Computed values

Q: What does r²SCAN+rVV10 give for a surface Ru atom (bonded to 9 Ru, and to Ru of the adsorbate; level with the adsorbate-free surface's top heavy atom; one of 2 alike) beside reacted (benzene)(1,3-cyclohexadiene)ruthenium (split into C12H13Ru (on Ru) and H (on Ru)) on Ru(0001) (clean surface) (coverage 0.99 per nm²) (remark: other products may be lower)?
A: The minimum bond distance r_min(Ru–Ru) is 2.57 Å, the largest bond length d(Ru–Ru) is 2.75 Å and the Ru–Ru bond length to the adsorbate is 2.92 Å.